At the SCAN level, Y3InPN3 (space group P4/mmm, tetragonal) (remark: doubtful: it includes the strain energy of another functional's geometry) shows an excess enthalpy over a mechanical mixture of Pm-3m Y3InN4 and Pm-3m Y3InP4 of 269.4 meV atom⁻¹.